Computed values

## NiPd3 (space group Pm-3m)
DFT-LDA results
remark: doubtful: it includes the strain energy of another functional's geometry
mixing enthalpy (reference states: Ni and Pd, both in space group Fm-3m): 37.64 meV/atom